Li$_{2}$BaPt$_{2}$ in P$\bar{3}$m1 / DFT-PBE / net spin moment 0.00 μB/atom
CuNbO$_{3}$ in C2/m, gap: HSE06, wavelength: 589, thickness: 500 / r2SCAN with independent particles and HSE06's gap, at 589 nm / index of refraction at λ = 589 nm (if hν is below the direct bandgap) 2.60 / birefringence at 589 nm (if below the direct band gap) 0.297